{"compound": "BCl3 adsorbed on hydroxylated monoclinic HfO2(001), with 7.6 bridging OH per nm²", "system": "coverage 0.95 per nm², intact", "method": "r²SCAN+rVV10", "d_min(Cl_ads-Hf_surf) [Å]": 2.73, "d_min(B_ads-O_surf) [Å]": 1.41, "O-H(surf)···Cl hydrogen bond length (shortest, H···Cl) [Å]": 2.05, "largest B-Cl bond length change upon adsorption [Å]": 0.226}